DFT-PBEsol gives Cd2ZnTe3 in C2 a conduction-band effective mass of 0.06 m_e.

r2SCAN+D3(BJ) gives Bi4Te4SeS in P2/m a conduction-band effective mass of 0.11 m_e.

vdW-DF gives La2YGa3N6 in C2 a conduction-band effective mass of 0.95 m_e.

DFT-r2SCAN gives Sr3CaGe2O8 in Amm2 a conduction-band effective mass of 0.42 m_e.

TASK gives NaSrBi in P-62m a conduction-band effective mass of 0.15 m_e.

DFT-r2SCAN gives SrMg2V2O8 in R3m (remark: doubtful) a conduction-band effective mass of 4.45 m_e.

r2SCAN+rVV10 gives Cr2Ga2Se5S in Cm a conduction-band effective mass of 0.80 m_e.

r2SCAN-L predicts that Cu2CrS4 in I-42m has a conduction-band effective mass of 1.66 m_e.

DFT-r2SCAN predicts that SnGe3Se3Te in R3m has a conduction-band effective mass of 0.24 m_e.

DFT-r2SCAN predicts that Sc3Al2As3Se3 in Pmm2 has a conduction-band effective mass of 0.77 m_e.

vdW-DF-cx predicts that MgWO4 (magnesium tungstate) in C2/c has a conduction-band effective mass of 2.63 m_e.

HISS+SOC gives CsRbHg3Sn2S8 in P1 a conduction-band effective mass of 0.34 m_e.

r2SCAN+rVV10 gives a two-dimensional crystal of rhombohedral chromium(III) chloride (1 layer) (remark: doubtful) a conduction-band effective mass of 3.21 m_e.

optB88-vdW predicts that a sheet of Hf2SnS6 in P-31m (3 layers) has a conduction-band effective mass of 0.39 m_e.

DFT-PBEsol predicts that Rb2PBr5 in I4mm has a conduction-band effective mass of 0.59 m_e.

DFT-PBEsol gives KRb3Te2Br8I4 in Pm a conduction-band effective mass of 0.43 m_e.

rVV10 predicts that Co2TeO3Cl2 in P2_1/m (remark: doubtful: it relaxed to a cell whose proportions differ from the given one's by over 8%) has a conduction-band effective mass of 6.92 m_e.

DFT (LDA) predicts that a sheet of HfTeSe4 in P2/m (1 layer) (remark: doubtful) has a conduction-band effective mass of 0.15 m_e.

DFT-PBEsol gives Ca2ScTaO6 in Fm-3m a conduction-band effective mass of 0.53 m_e.

TASK predicts that Al2Ga3NP4 in C2 has a conduction-band effective mass of 0.33 m_e.

rev-vdW-DF2 gives SnPb2O4 in P1 (remark: doubtful) a conduction-band effective mass of 0.97 m_e.

DFT-HSE06 predicts that LiLa2TaO6 in R-3 has a conduction-band effective mass of 1.57 m_e.

DFT-PBEsol gives K2LiRhH6 in Fm-3m a conduction-band effective mass of 0.62 m_e.

r2SCAN+rVV10 predicts that a two-dimensional crystal of YSiTe3 in P-31m (3 layers) has a conduction-band effective mass of 0.34 m_e.